DFT results

## RuFeO3 [Amm2]
r2SCAN results
remark: not the ground state
magnetic moment: 1.2 μB/atom

## L12 Mn3Ge [Pm-3m], +2.4% uniaxial strain along [001]
LAK results
magnetic moment: 2.9 μB/atom
expt.: unstrained Mn3Ge (D0_22, I4/mmm): saturation moment per atom = 0.23 μB (298 K, composition Mn3.4Ge)